Calculated properties

[PBEsol] ordered Ga0.75Al0.25P (Amm2), -0.75% biaxial strain parallel to (001): static dielectric constant κ = 12.1
[PBE] layered LiCoO2 (R-3m), +1% biaxial strain parallel to (0001) (remark: doubtful): static dielectric constant κ = 18.1
[PBEsol] SrBi2O6 (P-31m), +1.5% uniaxial strain parallel to [0001]: static dielectric constant κ = 11.7
[PBE] rhombohedral BaTiO3, -2% uniaxial strain parallel to [0001]: static dielectric constant κ = 39.6 [experimental value: unstrained BaTiO3 (trigonal perovskite, R3m): static permittivity = 500 (173 to 203 K, approximate, below 100 MHz)]
[PBE] ordered Mg0.5Zn0.5O (P3m1), +1% biaxial strain parallel to (0001): static dielectric constant κ = 8.1
[PBE] cubic K2SiF6 (Fm-3m), -1.6% uniaxial strain parallel to [001]: static dielectric constant κ = 5.9
[PBE+D3(BJ)] ZrCl4 (P2/c): static dielectric constant κ = 6.1
[PBE] Si clathrate VIII, [001] axis strained by +3.6%, remaining dimensions unchanged: static dielectric constant κ = 12.3 [experimental value: unstrained Si (Fd-3m): static permittivity = 11.7 (300 K)]